Computed values

compound; symmetry; case; theory; remark; energy stored in the relaxed damage (after a recoil of 74 eV) [eV]
MgO; Fm3̄m; O knock-on, primary knock-on atom with 6 bonds to magnesium, 0 K simulation cell of 184 atoms, launched roughly 3° off [211] and 33° from head-on toward a bonded neighbor, launch line passing 1.1 Å from the magnesium atom 1.8 Å ahead; r2SCAN molecular dynamics; not checked against measurements; 10.05